With r2SCAN+rVV10, we obtain for orthorhombic Cs$_2$AsP$_2$ (space group Fmmm) a volume of 36.2 Å³/atom.

Calculations on orthorhombic Mo$_2$OsB$_2$ (space group Pnnm) with r²SCAN yield a net moment of 0.00 μB/atom.

Calculations on cubic Dy$_6$Mn$_{23}$ (space group Fm$\bar{3}$m) with r²SCAN yield a bulk modulus of 68 GPa.

With r2SCAN+rVV10, we obtain for orthorhombic Nd$_3$NSe$_3$ (space group Pnma) a volume of 25.3 Å³/atom.

With r2SCAN0, we obtain for triclinic Ca$_{16}$Zr$_{15}$RuO$_{48}$ (space group P$\bar{1}$) (remark: the magnetic order is undecided) a net moment of 0.03 μB/atom.

With r²SCAN, we obtain for the (1$\bar{1}$0) surface of triclinic Zn$_{12}$ZrGe$_5$O$_{24}$ (space group P1) a surface energy of 1.09 J/m2.

With r²SCAN, we obtain for monoclinic MoPt$_{15}$B$_{16}$ (space group Cm) a volume of 11.6 Å³/atom.

With r2SCAN+rVV10, we obtain for rock-salt ScSb a mean energy of a set of vacancies of 2.62 eV.